Simulation summary

Within HISS, interstitial Ru in α-aluminum oxide in R-3c (net spin 1 μB at charge +1 and 2 μB at charge 0) (remark: the spin is unsure; such values missed their lab check) is found to have a vertical emission energy if radiative (electron capture at charge +1) of 0.71 eV, a vertical photoionization energy (electron release from charge 0) of 4.12 eV, a vertical emission energy if radiative (hole capture at charge 0) of 5.33 eV and a vertical photoionization energy (hole release from charge +1) of 8.74 eV.
Cd on Si's site in α-quartz SiO2 in P3221 (net spin 0 μB at charge 0 and 1 μB at charge -1) was studied in DD-r²SCAN (remark: it has rearranged away from the named sites; a lower electronic state was found; such values missed their lab check), where its vertical emission energy if radiative (electron capture at charge 0) equals 0.81 eV, its vertical photoionization energy (electron release from charge -1) equals 10.50 eV, its vertical emission energy if radiative (hole capture at charge -1) equals 0.08 eV and its vertical photoionization energy (hole release from charge 0) equals 9.77 eV.
An O vacancy defect in bixbyite yttria (net spin 0 μB at charge +2 and 1 μB at charge +1) was studied in DFT (r2SCAN) (remark: the host also self-traps holes; such energies were too low in their lab check), where its vertical emission energy if radiative (hole capture at charge +1) equals 1.30 eV and its vertical photoionization energy (hole release from charge +2) equals 3.24 eV.
Al on Si's site in beta-Si3N4 in P63/m (net spin 1 μB at charge 0 and 0 μB at charge -1) was studied in HISS (remark: such values missed their lab check), where its vertical emission energy if radiative (electron capture at charge 0) equals 4.54 eV, its vertical photoionization energy (electron release from charge -1) equals 6.51 eV, its vertical emission energy if radiative (hole capture at charge -1) equals 0.12 eV and its vertical photoionization energy (hole release from charge 0) equals 2.08 eV.
Within hybrid DFT (HSE06), a substitutional C impurity at the O site in monoclinic hafnia in P2_1/c (on the O site with 4 Hf neighbours at a mean 2.20 Å, net spin 1 μB at charge -1 and 0 μB at charge -2) (remark: one charge is never the lowest (negative U); the host also self-traps holes; such energies were too low in their lab check) is found to have a vertical emission energy if radiative (hole capture at charge -2) of 2.02 eV and a vertical photoionization energy (hole release from charge -1) of 3.97 eV.
B on Si's site next to a vacancy of Si in 4H-SiC in P63mc (on the hexagonal site of Si and the hexagonal site of Si, net spin 1 μB at charge 0 and 0 μB at charge -1) was studied in hybrid DFT (HSE06) (remark: the same atoms are lower as another defect; may be a broken-symmetry spin state; the spin is unsure; such energies were too low in their lab check), where its vertical emission energy if radiative (electron capture at charge 0) equals 1.46 eV, its vertical photoionization energy (electron release from charge -1) equals 2.56 eV, its vertical emission energy if radiative (hole capture at charge -1) equals 0.58 eV and its vertical photoionization energy (hole release from charge 0) equals 1.68 eV.
A substitutional C impurity at the O site in beta-gallium(III) oxide in C2/m (on the O site with 3 Ga neighbours at a mean 1.87 Å, net spin 1 μB at charge +1 and 0 μB at charge 0) was studied in hybrid DFT (HSE06) (remark: one charge is never the lowest (negative U); such energies were too low in their lab check), where its vertical emission energy if radiative (electron capture at charge +1) equals 0.82 eV and its vertical photoionization energy (electron release from charge 0) equals 3.55 eV.
Within HISS, a substitutional Si impurity at the N site in gallium(III) nitride (GaN) (net spin 1 μB at charge +4 and 0 μB at charge +3, in a metastable form at charge +4) (remark: it has rearranged away from the named sites; one charge is never the lowest (negative U); the same atoms are lower as another defect; an unsure charge correction; such values missed their lab check) is found to have a vertical emission energy if radiative (electron capture at charge +4) of 2.31 eV, a vertical photoionization energy (electron release from charge +3) of 3.74 eV, a vertical emission energy if radiative (hole capture at charge +3) of 0.32 eV and a vertical photoionization energy (hole release from charge +4) of 1.75 eV.